MnGe3O8 (space group Cmmm, No. 65), temperature: 300, mass of: Mn, mass: 47.9
functional: Boltzmann equation in r2SCAN, with Mn's mass set to 47.9
remark: without scattering by spins
κl,b (300 K, BTE, r2SCAN, mass substitution on one element): 31.70 W/m·K
c-axis lattice thermal conductivity at 300 K from the Boltzmann transport equation in r2SCAN with the atomic mass of one element altered: 49.27 W/m·K

AgScV2Te4 (space group P21/m), temperature: 300, mass of: Sc, mass: 175.0
functional: Boltzmann equation in r2SCAN, with Sc's mass set to 175
remark: without scattering by spins
κl,b (300 K, BTE, r2SCAN, mass substitution on one element): 0.91 W/m·K
c-axis lattice thermal conductivity at 300 K from the Boltzmann transport equation in r2SCAN with the atomic mass of one element altered: 0.53 W/m·K

Sr2EuMgSi2O8 (space group P2_1/c, No. 14), temperature: 300, mass of: Eu, mass: 87.6
functional: Boltzmann equation in r2SCAN, with Eu's mass set to 87.6
remark: without scattering by spins
κl,b (300 K, BTE, r2SCAN, mass substitution on one element): 1.68 W/m·K
c-axis lattice thermal conductivity at 300 K from the Boltzmann transport equation in r2SCAN with the atomic mass of one element altered: 1.61 W/m·K

CuPd2O3 (space group Cccm, No. 66), temperature: 300, mass of: Pd, mass: 195.1
functional: Boltzmann equation in r2SCAN+rVV10, with Pd's mass set to 195.1
remark: without scattering by spins
κl,b (300 K, BTE, r2SCAN, mass substitution on one element): 50.60 W/m·K
c-axis lattice thermal conductivity at 300 K from the Boltzmann transport equation in r2SCAN with the atomic mass of one element altered: 49.13 W/m·K